Calculated properties

We ran LDA on CsKH6SnO6 (space group R3) (remark: doubtful: it includes the strain energy of another functional's geometry) and found that its energy of mixing from K2H6SnO6 and Cs2H6SnO6 in the R-3 structure is 11.96 meV/atom.